First-principles data

GLLB-SC gives Ba3SSe2 (#71) (remark: doubtful) an effective mass of electrons of 0.45 mₑ.

PBEsol predicts that Cd3S2Te (#8) has an effective mass of electrons of 0.08 mₑ.